First-principles data

* In2Al3PAs4 in I-4m2, +1.2% shear strain between [001] and [100]: PBEsol (remark: without LO-TO splitting) highest optical phonon frequency at Γ 402 1/cm
* orthorhombic ordered W0.75Mo0.25Ta2 in Immm, at 8 gigapascals: N12 V/N 16.4 A^3/atom
* Mg2HgZn2Te5 in R3m: PET-OMat-S (machine-learned potential) ΔHf -0.55 eV atom⁻¹
* CuCd2GaTe4 in I-4: LDA elastic Debye temperature θD 198.8 K